First-principles data

## orthorhombic Si₄C₃Ge (Amm2, orthorhombic), antimony replacing germanium, sublattice concentration 1/4
PBEsol+D3 results
remark: doubtful: it includes the strain energy of another functional's geometry
energy of substitution: 1.59 eV

## rhodium metal (Rh), (0 0 1) facet, t_film = 5.7 Å
LDA results
mean density of states in a window of roughly ±0.2 eV centred on EF: 1.548 states/eV per atom

## CdO (P63/mmc), (10-11) surface, 8.2 Å film
r2SCAN+D4+SOC results
ionization potential (IP): 6.04 eV

## rhombohedral Hf₃N (101̄0) surface (R3̄c, rhombohedral), t_film = 8.0 Å
HSE12s results
mean density of states in a window of roughly ±0.2 eV centred on EF: 0.532 states/eV per atom